bulk Janus 2H-molybdenum sulfoselenide; r2SCAN+rVV10; E$_{form}$ -0.87 eV atom⁻¹